Computed values

A Ga atom (bonded to 4 O; 2.57 Å from the defect) at interstitial H (charge +1; as a hydroxyl; nearest metals In at 2.5 Å, Ga at 2.6 Å, Ga at 2.7 Å, Zn at 2.7 Å and In at 3.0 Å) in amorphous InGaZnO4 (a-InGaZnO4) was studied in r2SCAN meta-GGA (remark: not checked against measurements; a learned potential made the glass; without the cell's charged background, about 0.2 eV higher per unit of positive charge; with the core hole its sign may differ), where its ΔEB(Ga 1s, initial state) with respect to the pristine-film Ga average equals -0.18 eV and its initial-state Ga 1s core-level binding energy shift relative to the same atom in the defect-free structure equals 0.13 eV.